| Crystal | Space group | System | Theory | Remark | Result |
|---|---|---|---|---|---|
| Ge3Si5C5Sn3 | P3m1 | ε = +2% along [1-100], all other strain components zero | rev-vdW-DF2 | - | mean distance to the nearest neighbour 2.089 Å; shortest distance from C to its first shell of neighbours 1.862 Å; longest distance from C to its first shell of neighbours 2.218 Å |
| ordered SrHf0.5Zr0.5O3 | I4/m | lattice fixed to that of Sr2HfTiO6 | GGA-PBEsol | - | mean distance to the nearest neighbour 2.118 Å; mean distance from the Zr site to its 6 nearest neighbours 2.040 Å |
| WTiV2O8 | P2/m | +3% uniaxial strain along [001], other dimensions held | GGA-PBE | - | mean distance to the nearest neighbour 1.948 Å; shortest distance from W to its first shell of neighbours 1.942 Å; longest distance from W to its first shell of neighbours 2.022 Å |
| cubic CsPbCl3 | Pm-3m | +1.6% biaxial strain in the (111) plane, other dimensions held | GGA-PBEsol | - | mean distance to the nearest neighbour 3.067 Å; shortest distance from Cl to its first shell of neighbours 2.837 Å; longest distance from Cl to its first shell of neighbours 2.837 Å |
| ordered In0.75Ga0.25Te0.5Se0.5 | P3m1 | +1.6% biaxial strain in (0001), no Poisson relaxation | PBE+D3(BJ) | - | mean distance to the nearest neighbour 2.725 Å; shortest distance from In to its first shell of neighbours 2.648 Å; longest distance from In to its first shell of neighbours 2.832 Å |
| PdPtGe | Amm2 | [010]–[001] shear strain: +3.6% | GGA-PBEsol | - | mean distance to the nearest neighbour 2.497 Å; shortest distance from Pd to its first shell of neighbours 2.425 Å; longest distance from Pd to its first shell of neighbours 2.921 Å |
| ordered Cd0.75Zn0.25S | P3m1 | lattice fixed to that of Cd3ZnSe4 | GGA-PBE | - | mean distance to the nearest neighbour 2.597 Å; mean distance from the S site to its 4 nearest neighbours 2.639 Å |
| FeRhNi2 | R-3m | - | GGA-PBEsol | doubtful | mean distance to the nearest neighbour 2.491 Å; lattice constant c 24.62 Å; mean distance from the Rh site to its 12 nearest neighbours 2.571 Å |